Sn_2 supported on the 0.5 ML (2×1) phase of O chemisorbed in the threefold hollows of W(110), most stable cluster geometry obtained, surface reaction not included | DFT (PBEsol) (remark: the same calculation in r2SCAN+rVV10 missed its lab check; the program warned about an electronic state) | Eb/n relative to isolated gas-phase atoms (positive = bound) 3.75 eV
CdTe (space group F-43m), stretched along [210], otherwise unconstrained | r2SCAN meta-GGA | stiffness of the softest long-wavelength acoustic mode at a tensile strain of 20% 1.6 GPa
rhombohedral BaTiO3 (space group R3m), P on O's site, with the pure elements as reservoirs | HSE06 hybrid DFT (remark: not checked against measurements) | formation energy ΔEf with the Fermi level at the center of the bandgap 3.99 eV | favored charge state for the Fermi level at the gap center 5 e | E_f(q = +5, EF = E_VBM) -6.41 eV | E_f(q = +3, EF = E_VBM) -1.12 eV | E_f(q = -1, EF = E_VBM) 10.32 eV
shorted PbZr0.5Ti0.5O3-based FeCAP (P4mm phase, (001) orientation) with Pt(001) electrodes, 16 cation planes thick, ending in (Zr,Ti)O2 below and PbO above, ordered alloy, fcc Pt strained to fit the film, abrupt single-domain model, polarized away from the top interface | PBEsol on r2SCAN+rVV10 geometries (remark: not checked against measurements) | electric field across the film thickness (negative when opposing the polarisation) -3.2 MV/cm
(111) surface of CdF2, reaction Cd* + 2 F* + SiH4(g) → Cd vacancy + CdHF(g) + SiH3F(g) at a top Cd atom (originally bonded to 7 F), periodic surface cell, 1.50 nm² in area | RPBE//r2SCAN+rVV10 (remark: r2SCAN+rVV10 missed its lab check on which materials etch) | overall reaction energy per atom removed 1.37 eV
polar Pca2_1 Hf0.5Zr0.5O2(001) slab between the O faces of two RuO2(100) electrodes shorted together, 8 cation planes thick, ordered alloy, rutile RuO2 strained to fit the film, abrupt single-domain model, polarization counted from cubic fluorite, with 1/2 H added for each outermost cation at its top interface, polarized away from the top interface, planes counted from the interface that the polarization points away from | r2SCAN+rVV10 (remark: not checked against measurements) | g(EF) for cation layer 7 0.0025 per eV per cation | g(EF) for cation layer 8 0.049 per eV per cation
layered hexagonal AlN alloyed with Ca and Ti (16.7% and 16.7% of the cation sublattice, respectively), flat layers imposed, Al32Ca8Ti8N48 SQS supercell, one configuration, coherent with wurtzite (0001) at +2% biaxial strain | r2SCAN meta-GGA (remark: not checked against measurements) | energy above the wurtzite film 223.5 meV per formula unit
Ru(tmm)(CO)3 adsorbed on Ru(10-15) precovered with 8.9 CO per nm², 1.69 nm² cell, tmm: trimethylenemethane | rev-vdW-DF2 (remark: an adsorbed state may be short-lived) | minimum Ru-Ru bond length between adsorbate and surface 2.75 angstrom | shortest C–Ru bond length between adsorbate and surface 2.10 angstrom | shortest O–Ru bond length between adsorbate and surface 2.17 angstrom | max. Ru-C bond length (adsorbate) 2.23 angstrom | maximum C-C bond length within the adsorbate 1.46 angstrom | max. C-O bond length (adsorbate) 1.23 angstrom
HfN (space group Fm-3m), C bound to the N vacancy, C with 6 Hf neighbors, incl. vacancy formation, μ_C from diamond, μ_N from pure N | PBEsol on rescaled r2SCAN geometries (remark: not checked against measurements) | solution energy E_sol excluding zero-point energy 1.39 eV
a-Ga-Zn-O (cation ratio Ga:Zn = 1:1), Zn atom (bonded to 4 O; 2.61 Å from the defect) at interstitial H (charge +1; as a hydroxyl; nearest metals Ga at 2.4 Å, Zn at 2.6 Å, Zn at 2.6 Å, Ga at 2.6 Å and Zn at 2.7 Å) | HSE06 on r2SCAN geometries (remark: such values missed their lab check; a learned potential made the glass; the sign means little, as η is near 1) | electric quadrupole interaction constant C_Q(⁶⁷Zn) -19.2 MHz
gaseous Mo(CH3C(CH2)(CH3)N)((CH3)3CN)Cl2 | ωB97X-D3(BJ) (remark: a species has a lower, rearranged form) | dipole moment μ 5.01 D
pristine (-111) facet of m-ZrO2, surface O atom (bonded to 2 Zr, and to S of the adsorbate; 0.2 Å above the adsorbate-free surface's top heavy atom) beside reacted SOCl2 (split into ClOS (on O and Zr) and Cl (on Zr)), surface concentration Γ = 0.75 nm⁻² | r2SCAN on r2SCAN+rVV10 geometries (remark: other products may be lower) | Bader charge on O in the ground state -1.35 e | Bader charge on O in the core-hole state, including the charge of the hole -0.81 e
amorphous In-Ga-Zn oxide (In:Ga:Zn = 1:1:2), O atom (bonded to 1 In, 1 Ga and 2 Zn; 3.06 Å from the defect) at an O vacancy (charge 0; the missing O was bonded to 2 In, 1 Ga and 1 Zn; nearest metals Ga at 1.6 Å, In at 1.9 Å, Zn at 2.3 Å, In at 2.7 Å and Ga at 3.0 Å) | LAK on r2SCAN geometries (remark: such values missed their lab check; a learned potential made the glass; includes a lasting rearrangement of the glass) | electric quadrupole coupling constant C_Q of the O-17 nucleus 2.98 MHz
Ti2AlN (space group P63/mmc), Sc migration by the vacancy mechanism, on Al's site, paired with a vacancy of Al | PBEsol on r2SCAN geometries (remark: the same calculation in r2SCAN missed its lab check; an upper bound) | activation energy of diffusion at a fixed vacancy concentration 0.78 eV
Zn diffusion along the symmetrical [1-10] tilt boundary (Σ = 3, (111) boundary plane) in face-centred cubic Cu | RPBE (remark: the same calculation in r2SCAN missed its lab check) | activation energy for migration of the Zn–vacancy pair on Cu sites along [1-10] 0.66 eV | activation energy for migration of the Zn–vacancy pair on Cu sites along [11-2] 0.66 eV
gaseous InMe2I, name: iododimethylindium | binary-encounter-Bethe (BEB) theory on G0W0 levels//ωB97X-D3(BJ) (remark: not checked against measurements) | ⟨σ_ion v⟩ for Maxwellian electrons at kT_e = 2 eV 8.4e-16 m³/s | ⟨σ_ion v⟩ for Maxwellian electrons at kT_e = 3 eV 5.7e-15 m³/s | ⟨σ_ion v⟩ for Maxwellian electrons at kT_e = 5 eV 3.1e-14 m³/s | ⟨σ_ion v⟩ for Maxwellian electrons at kT_e = 10 eV 1.4e-13 m³/s
rhombohedral Bi2Se3 (space group R-3m), Cl on Se's site, on the 6c site with 3 Bi neighbours at a mean 2.85 Å, with the pure elements as reservoirs | HSE06 hybrid DFT (remark: not checked against measurements) | formation energy ΔEf with the Fermi level at the center of the bandgap -0.86 eV | favored charge state for the Fermi level at the gap center 1 e | E_f(q = +1, EF = E_VBM) -1.28 eV
reaction Al(C2H5)3* → Al(C2H5)2* + C2H5* on Al/Sc-terminated Al3Sc(111) precovered with 2.5 (MeCp) per nm², slab area 2.03 × 10⁻¹⁴ cm² per cell | harmonic transition-state theory on optB88-vdW//rev-vdW-DF2 (remark: the same calculation in rev-vdW-DF2 missed its lab check on clean surfaces' barriers; the layer rearranges into a higher form than its reference, and a lower one may exist; may include a further rebuilding of the surface; any barrier to entering the layer is left out; may be too fast, as any rise to the separated fragments isn't counted) | base-10 logarithm of the reaction probability per incident gas molecule at 300 °C, if not blocked by the layer -9.5
amorphous Ga-Zn oxide (Ga:Zn = 5:1), O atom (of a hydroxyl; neighbours Ga at 1.90 Å (which has 4 O), Ga at 1.91 Å (4 O); H at 0.973 Å; 0.97 Å from the defect) at an O vacancy holding two H (charge +2; as one H on metal and a hydroxyl; the missing O was bonded to 2 Ga and 1 Zn; nearest metals Ga at 1.8 Å, Ga at 2.1 Å, Zn at 2.5 Å, Ga at 2.9 Å and Ga at 3.1 Å) | HSE06 ΔSCF on r2SCAN geometries (remark: a learned potential made the glass; without the cell's charged background, about 0.2 eV higher per unit of positive charge) | EB(O 1s) − ⟨EB(O 1s, defect-free film)⟩ 2.14 eV
C_O near the a-SiO2/a-InGaZnO4 interface, 2.5 angstroms inside the InGaZnO4 (amorphous) from interface 2 | r2SCAN meta-GGA (remark: one site in one model; a metastable level in HSE06; the glass itself may hold the carrier; includes a wider rearrangement of the stack; its depth differs with its charge; the same calculation in HSE06 missed its lab check) | E(+1/0) − EV, with EV of amorphous InGaZnO4 1.39 eV | E(-1/-2) − EV, with EV of amorphous InGaZnO4 1.03 eV
a-In-Zn-O (cation ratio In:Zn = 1:2), In atom (bonded to 5 O; to 6 O without the defect; 2.37 Å from the defect) at an O vacancy holding one H (charge +1; as H on metal; the missing O was bonded to 1 In and 3 Zn; nearest metals Zn at 1.9 Å, Zn at 1.9 Å, In at 2.4 Å, Zn at 2.8 Å and In at 3.0 Å) | HSE06 on r2SCAN geometries (remark: such values missed their lab check, which had only other elements; a learned potential made the glass; includes a lasting rearrangement of the glass) | ¹¹⁵In nuclear quadrupole coupling constant (C_Q) 147 MHz
Al0.25Ga0.75N capped with Si3N4 on its polar surfaces, added Se atom (bonded to 2 Si at 2.27 to 2.29 Å and 1 Al at 2.38 Å; 1.4 Å into the amorphous Si3N4 from the interface at the metal face (0001) of Al0.25Ga0.75N) at an N dangling bond (backed by two Si and one Al) with Se in place of the N (charge 0; 1.4 Å into the amorphous Si3N4 from the interface at the metal face (0001) of Al0.25Ga0.75N) in a stack | PBEsol ΔSCF on HSE06 geometries (remark: atoms' shifts narrowly missed their lab check; one small model of the interface) | Se 3d ΔBE, solid (vs. Al0.25Ga0.75N VBM) minus H2Se gas (vs. vacuum level) -9.20 eV
NiAl(110) surface without adsorbates, recoil ejection of Ni from the surface, outward normal recoil of Ni (4 Ni-Ni, 6 Ni-Al surface bonds, depth 0.17 Å below the top atom), cell area 0.92 nm², 0 K | r2SCAN+rVV10 on r2SCAN geometries (remark: not checked against measurements) | ΔE for removal of neutral Ni to infinity (all atoms frozen) 6.17 eV
substitutional K on the Ti site in amorphous TiN, sample mean, one value per site | PBEsol on r2SCAN geometries (remark: not checked against measurements; a learned potential made the glass) | substitution energy relative to bulk K and bulk Ti 4.33 eV
ZrO2 (polar orthorhombic, No. 29) doped with Mg and Mo on 6.25% and 6.25% of the cation sites respectively, zero external stress, single Zr28Mg2Mo2O64 SQS cell, concerted ferroelectric switching by O migration across the cation layers via Pbcm | r2SCAN meta-GGA (remark: the same calculation in r2SCAN+rVV10 missed its lab check; real films switch at far lower fields) | intrinsic coercive field from the maximum slope of the switching path, forward 13.6 MV/cm | backward intrinsic coercive field (maximum-slope estimate from the switching path) 12.5 MV/cm
a-In-Zn-O (cation ratio In:Zn = 5:1), O atom (bonded to 3 In; to 4 In without the defect; 3.12 Å from the defect) at interstitial H (charge +1; as a hydroxyl; nearest metals In at 2.6 Å, In at 2.8 Å, In at 2.9 Å, In at 2.9 Å and In at 3.1 Å) | HSE06 on r2SCAN geometries (remark: such values missed their lab check; a learned potential made the glass) | electric quadrupole coupling constant C_Q of the O-17 nucleus -2.48 MHz
bixbyite In2O3 (space group Ia-3), F_i-Ga_In associate, charge 0, spin 1/2, on the In site with 6 O at a mean 2.18 Å, about C1 symmetry, nucleus: In with 6 O at 2.13 to 2.24 Å, 4.47 Å from the atom with the most spin | r2SCAN on HSE06 geometries (remark: the isotropic part lacks core polarization) | isotropic hyperfine coupling constant a_iso for ¹¹⁵In -34.4 MHz | anisotropic ¹¹⁵In hyperfine interaction constant b (A∥ = a + 2b) 3.08 MHz
hydroxylated (-111) face of monoclinic-phase HfO2 bearing 2.3 terminal and 2.3 bridging OH groups per square nanometer, N atom (in C16H41HfN4; bonded to H, 2 C and Hf) of reacted Hf(NEt2)4 (turned into C16H41HfN4 (with H from the slab, on O)), surface concentration Γ = 0.57 nm⁻² | r2SCAN ΔSCF on r2SCAN+rVV10 geometries (remark: its lab check passed, but had no case like this; other products may be lower) | N 1s core-level binding energy (CLBE, from the surface's pre-adsorption vacuum level, aligned to one measured peak) 404.34 eV
a-In-Zn-O (cation ratio In:Zn = 1:5), O atom (bonded to 3 In and 1 Zn; to 2 In and 1 Zn without the defect; 2.89 Å from the defect) at interstitial H (charge +1; as a hydroxyl; nearest metals Zn at 2.4 Å, Zn at 2.4 Å, Zn at 2.5 Å, In at 2.7 Å and Zn at 2.7 Å) | LAK on r2SCAN geometries (remark: such values missed their lab check; a learned potential made the glass) | electric quadrupole coupling constant C_Q of the O-17 nucleus 2.78 MHz
bare Pt(111) facet, reaction F* + BF2* → BF3 (ligand's removal by a reducing agent's fragment; following BF3 → BF2* + F*; the grafted B is bonded to one Pt of the surface), slab model with a 1.07 nm² lateral cell | transition-state theory on r2SCAN+rVV10 (remark: not checked against measurements; its electronic state is in doubt; the saddle may be that of another motion) | log10 of the rate coefficient for crossing the barrier, in s⁻¹, at 100 °C 10.5 | log10 of the rate coefficient for crossing the barrier, in s⁻¹, at 200 °C 10.9 | log10 of the rate coefficient for crossing the barrier, in s⁻¹, at 300 °C 11.1 | log10 of the rate coefficient for crossing the barrier, in s⁻¹, at 400 °C 11.3
ZnO, N_i center, charge 0, spin 1/2, about Cs symmetry, nucleus: O with 4 Zn at 1.96 to 1.97 Å, 3.21 Å from the atom with the most spin, mean of 2 alike | r2SCAN on HSE06 geometries (remark: the sign means little, as η is near 1) | CQ(¹⁷O) 0.69 MHz
Al (space group Fm-3m), Ca migration by the vacancy mechanism, on Al's site, paired with a vacancy of Al | PBEsol on r2SCAN geometries (remark: not checked against measurements) | migration energy for three-dimensional diffusion 0.58 eV | highest saddle-point energy for solute jumps, relative to the most stable solute–vacancy pair 0.19 eV | Eb(solute–vacancy), with Eb > 0 for attraction 0.20 eV